First-principles data

Compound; Symmetry; Functional; Formation energy per atom [eV/atom]
AgInZrF8; Cc; HSE; -2.94